1. orthorhombic Rh6Zn5Sn (#65): r²SCAN states at Fermi level with spin-orbit coupling 0.34 per eV per atom
2. orthorhombic CrTe2 (#64): r2SCAN+rVV10 states at Fermi level with spin-orbit coupling 0.45 per eV per atom
3. orthorhombic V14WCr (#65): r²SCAN states at Fermi level with spin-orbit coupling 1.41 per eV per atom, cohesive energy with spin-orbit coupling 4.74 eV/atom
4. Ag3Sn3Se8 (R-3m): r2SCAN+rVV10 states at Fermi level with spin-orbit coupling 0.48 per eV per atom
5. tetragonal FeRuRh2Ir4 (#123): r²SCAN states at Fermi level with spin-orbit coupling 1.03 per eV per atom, cohesive energy with spin-orbit coupling 5.88 eV/atom
6. orthorhombic Mg3Ir2In (#65): r²SCAN states at Fermi level with spin-orbit coupling 0.29 per eV per atom
7. trigonal Ta7Nb2 (#164): r²SCAN states at Fermi level with spin-orbit coupling 1.27 per eV per atom, cohesive energy with spin-orbit coupling 7.26 eV/atom
8. HfAg (P4/nmm): r²SCAN states at Fermi level with spin-orbit coupling 0.54 per eV per atom
9. tetragonal Ti3Rh12Sn (#123): r²SCAN states at Fermi level with spin-orbit coupling 0.85 per eV per atom
10. Y2Au4Zn (C2/m): r²SCAN states at Fermi level with spin-orbit coupling 0.44 per eV per atom
11. Hf3TiAs4 (P3m1): r²SCAN states at Fermi level with spin-orbit coupling 0.33 per eV per atom
12. cubic Sc4Sb3 (#220): r²SCAN states at Fermi level with spin-orbit coupling 0.35 per eV per atom
13. tetragonal Pt7AuBi2Sb2 (#139): r²SCAN states at Fermi level with spin-orbit coupling 0.53 per eV per atom
14. monoclinic ordered Hf2Te2.5S0.5 (#12): r2SCAN+rVV10 states at Fermi level with spin-orbit coupling 0.29 per eV per atom
15. tetragonal Sr2RhPd3Sb4 (#115): r²SCAN states at Fermi level with spin-orbit coupling 0.51 per eV per atom
16. tetragonal TaVPt2 (#123): r²SCAN states at Fermi level with spin-orbit coupling 0.67 per eV per atom, cohesive energy with spin-orbit coupling 6.28 eV/atom
17. trigonal Ba2Pd12Bi7 (#147): r²SCAN states at Fermi level with spin-orbit coupling 0.50 per eV per atom
18. Ti8TaNb2 (C2/m): r²SCAN states at Fermi level with spin-orbit coupling 1.17 per eV per atom, cohesive energy with spin-orbit coupling 5.14 eV/atom
19. tetragonal Ba5Ga2Sb (#140): r²SCAN states at Fermi level with spin-orbit coupling 0.44 per eV per atom
20. rhombohedral Y2HfFe9 (#166): r²SCAN states at Fermi level with spin-orbit coupling 0.60 per eV per atom, cohesive energy with spin-orbit coupling 4.62 eV/atom
21. tetragonal MoFePt2 (#139): r²SCAN states at Fermi level with spin-orbit coupling 0.58 per eV per atom
22. tetragonal Y2AuZn4Ga3 (#115): r²SCAN states at Fermi level with spin-orbit coupling 0.31 per eV per atom
23. Hf2Ni (I4/mcm): r²SCAN states at Fermi level with spin-orbit coupling 0.59 per eV per atom, cohesive energy with spin-orbit coupling 5.86 eV/atom
24. YRhIr2B2 (Cmmm): r²SCAN states at Fermi level with spin-orbit coupling 0.32 per eV per atom, cohesive energy with spin-orbit coupling 6.51 eV/atom
25. orthorhombic Cr3RhIr2 (#74): r²SCAN states at Fermi level with spin-orbit coupling 1.16 per eV per atom, cohesive energy with spin-orbit coupling 4.96 eV/atom
26. MoPt2Ge3 (Pmc21): r²SCAN states at Fermi level with spin-orbit coupling 0.22 per eV per atom
27. hexagonal Ta2MnAl3 (#194): r²SCAN states at Fermi level with spin-orbit coupling 0.47 per eV per atom, cohesive energy with spin-orbit coupling 5.20 eV/atom
28. hexagonal Sc6Sn2Ge (#189): r²SCAN states at Fermi level with spin-orbit coupling 0.39 per eV per atom
29. hexagonal Hf3Fe2In3 (#189): r²SCAN states at Fermi level with spin-orbit coupling 0.46 per eV per atom
30. Ta5Mo3 (P2/m): r²SCAN states at Fermi level with spin-orbit coupling 0.76 per eV per atom
31. ZrTiIr (Imma): r²SCAN states at Fermi level with spin-orbit coupling 0.76 per eV per atom, cohesive energy with spin-orbit coupling 6.38 eV/atom
32. tetragonal SrLa3Au4 (#123): r²SCAN states at Fermi level with spin-orbit coupling 0.76 per eV per atom